Q: What does PBEsol+SOC give for CsNpCuS₃ (Cmcm, no. 63)?
A: The theoretical band gap is 0.0 eV.

Q: What does HSE12 give for a Mg_In center (next to 4 In and 8 Zr) in Zr₅In₃ (Cmmm, no. 65) (8.33% Mg)?
A: The DOS within ~0.4 eV of EF is 0.589 states/eV per atom.

Task: estimate the r2SCAN+SOC result for Y2Au2In (P4/mbm).
Answer: DOS within ~0.4 eV of EF 0.548 states/eV per atom

Task: estimate the GGA-PBEsol result for a Bi_Si center (site 6 of 7) in SiGe (P1, no. 1) (1 in 14) (remark: doubtful).
Answer: substitution energy E_sub 1.3 eV

Task: estimate the HSE result for Mg2TaN3 (C2/c).
Answer: V/N 12 Å^3/atom

Q: What does GGA-PBEsol give for a Sn_Al center in Mg₂RhAl₄Ge₂ (C2/m, no. 12) (1 in 16)?
A: The substitution energy E_sub is 1.1 eV.

Task: estimate the LDA result for a Bi-for-Al substitution in β1-Cu3Al (substituted fraction x = 1/8) (remark: doubtful: it includes the strain energy of another functional's geometry).
Answer: substitution energy E_sub 2.4 eV

Q: What does HISS give for the (100) surface plane of MoAl₄ (I4/m, no. 87) (6.5 Å film) (remark: doubtful: it includes the strain energy of another functional's geometry)?
A: The surface energy per unit area is 2.1 J/m².

Task: estimate the GGA-PBEsol result for Ir₂In₅ (C2/c, no. 15).
Answer: Debye temperature from elastic wave velocities 210.7 K

Task: estimate the GGA-PBEsol result for a (110) film of Ir₂ZnAl (about 13 Å thick, with Sc for the outermost Ir) (remark: doubtful).
Answer: DOS within ~0.2 eV of EF 0.561 states/eV per atom

Q: What does r²SCAN give for a neutral Si_Ge center (3-fold site) in Pt₃Pd₃Ge₂Si (P3, no. 143) (27-atom cell)?
A: The DOS within ~0.4 eV of EF is 0.190 states/eV per atom.

Q: What does HSE give for a Cd_Mg center (site 2 of 6) in Mg₄YCu (Cmmm, no. 65) (1 in 32)?
A: The DOS within ~0.4 eV of EF is 0.447 states/eV per atom.

Task: estimate the r²SCAN result for NaAg₃ZrSe₂S₂ (Cmm2, no. 35).
Answer: K0 33 GPa

Task: estimate the HSE result for Pb substituting for In in AgInSTe (I212121) (1 in 8).
Answer: theoretical maximum gap around the Fermi energy 0.323 eV and theoretical E_LUMO − E_HOMO 0.000 eV

Task: estimate the TASK result for a sheet of Mg₂BrI₃ (Pm, no. 6) (1 layer).
Answer: IP 6.8 eV

Q: What does r²SCAN give for a neutral V_As center in Fr₂AsOF₅ (I4mm, no. 107) (36-atom cell)?
A: The mean outward relaxation of the nearest neighbours around the defect is -0.133 angstrom and the maximum host-atom displacement Δr_max is 1.508 angstrom.

Q: What does GGA-PBEsol give for Ag₂AlGaSe₄ (Pc, no. 7)?
A: The ΔHf is -0.5 eV per atom.

Q: What does r²SCAN give for a neutral Cu_Au center in Au₄Cu₃In (C2/m, no. 12) (32-atom cell)?
A: The mean outward relaxation of the nearest neighbours around the defect is -0.076 angstrom and the maximum host-atom displacement Δr_max is 0.164 angstrom.

Q: What does r²SCAN give for Cu6NbWTe8 (P-4m2)?
A: The DOS within ~0.4 eV of EF is 0.557 states/eV per atom.

Q: What does HSE give for a S_Sb center in BaZn₂Sb₂ (I4/mmm, no. 139) (1 in 10)?
A: The DOS within ~0.4 eV of EF is 0.144 states/eV per atom.

Task: estimate the r2SCAN+rVV10 result for the (101̄1) surface plane of W₄Ni₉ (R3̄m, no. 166) (7.9 Å film).
Answer: work function Φ 4.8 eV

Task: estimate the PBEsol+SOC result for CoPt₃Ni₂ (Cmmm, no. 65).
Answer: total magnetic moment per atom 0.7 Bohr magnetons per atom

Q: What does HISS give for the (010) surface of Ni3Sb2As2 (P21/c) (12.7 Å film)?
A: The work function Φ is 5.0 eV.

Q: What does r²SCAN give for Sc substituting for Pb in tetragonal PbTiO3 (P4mm) (1 in 8)?
A: The substitution energy E_sub is -3.8 eV.